DD-PBE0 on HSE06 geometries gives interstitial scandium in diamond cubic Si (charge +2, spin 1/2, about C3v symmetry, nucleus: Si with 4 Si at 2.35 Å, 5.97 Å from the atom with the most spin, mean of 3 alike) an atomic spin population (Voronoi partitioning) of 0.006 electrons. HSE06 gives boron substituting for silicon complexed with tin substituting for silicon in alpha-quartz SiO2 (space group No. 154) (charge 0, spin 1/2, about C1 symmetry, nucleus: Si with 4 O at 1.60 to 1.65 Å, 3.11 Å from the atom with the most spin) an atomic spin population (Voronoi partitioning) of -0.001 electrons, a s-orbital spin population in the atom's PAW sphere of -0.002 electrons, a p-orbital spin population in the atom's PAW sphere of -0.004 electrons and a d-projected spin magnetization within the atom's PAW sphere of 0.002 electrons. r2SCAN on HSE06 geometries gives interstitial titanium in m-HfO2 (charge -1, spin 1/2, about C1 symmetry, nucleus: Ti with 6 O at 2.05 to 2.64 Å and 3 Hf at 2.51 to 2.79 Å, part of the defect and with the most spin) an atomic spin population (Voronoi partitioning) of 0.478 electrons. HSE06 predicts that interstitial nitrogen complexed with interstitial nitrogen in 4H-SiC (space group No. 186) (4H polytype, charge +1, spin 1/2, about C1 symmetry, nucleus: Si with 2 N at 1.67 to 1.73 Å and 3 C at 1.79 to 2.24 Å, 1.67 Å from the atom with the most spin) (remark: this charge is never the stable one) has an atomic spin population (Voronoi partitioning) of 0.007 electrons, a s-orbital spin population in the atom's PAW sphere of -0.002 electrons, a p-orbital spin population in the atom's PAW sphere of -0.006 electrons and a d-projected spin magnetization within the atom's PAW sphere of 0.014 electrons.